monoclinic bismuth orthotantalate (C2) by vdW-DF2 -> median photon energy hν for optical transitions 5.912 eV
orthorhombic Be$_{2}$TeO (Cmmm) by LDA -> median photon energy hν for optical transitions 5.492 eV
NaCuAl2O4 (R-3m), 2 + 2 superlattice by r²SCAN -> median photon energy hν for optical transitions 10.83 eV